Crystal  Space group  System  experiment  Method  Calculated minimum direct energy gap [eV]
In4Ga3BN8  Pm  -  -  LAK  0.882
Ga6P5As  Pmm2  biaxial ε∥ = +1.6%, (100) plane  -  HSE06@PBE  1.741
BaSrZrPbO6  Pmm2  at the lattice parameters of BaSrTiPbO6  -  HSE03  3.740
InAlP2  P3m1  -  Al0.5In0.5P (alloy, F-43m): smallest direct gap = 2.61 eV (film, 6e+17 carriers per cm³, p-type cladding layer in laser structure, photoreflectance)  HSE06@PBE  2.405